Calculated properties

When the gas-phase dissociative electron attachment e⁻ + HNEt2 → CH3CH2NHCH2⁻ + CH3 (parent molecule: diethylamine) is calculated with ωB97M-V//ωB97X-D3(BJ) (remark: not checked against measurements), the thermochemical threshold at 0 K is 3.83 eV. When the etch step (*Si)2(*SiH)SiH + H2O2(g) → (*Si)2SiH(OH) + *SiH(OH) (H2O2 breaking the Si-Si dimer bond; biaxially strained by +2%) on (100) silicon with a 2×1 dimer reconstruction and every dimer atom singly H-terminated (1.23 nm² surface cell) is calculated with r²SCAN+rVV10, the zero-point energy correction to the reaction energy relative to the separated reactants is 0.07 eV. We ran r2SCAN on interstitial O at the coincidence interface of Si-terminated CoSi2(111) with β-Si3N4(0001) (most favorable segregation site, 1 solute per 0.49 nm², supercell with 4:1 surface cells, rotation angle 0°, in-plane strains in Si3N4 of -1.2% and -1.2%) (remark: an idealized interface, with no sites tried inside the Si3N4) and found that its distance from the O solute to the nearest Si atom is 1.62 Å, its distance from the O solute to the nearest Co atom is 1.97 Å, its Bader charge of the O solute is -1.66 e and its Voronoi volume of the O solute is 11.5 Å3. We ran B2GP-PLYP-D3(BJ)//ωB97X-D3(BJ) on the gas-phase dissociation CF3CHFCF3 → CF3CHCF3 + F (parent molecule: 1,1,1,2,3,3,3-heptafluoropropane) (remark: not checked against measurements) and found that its ΔE_diss(0 K) is 4.54 eV.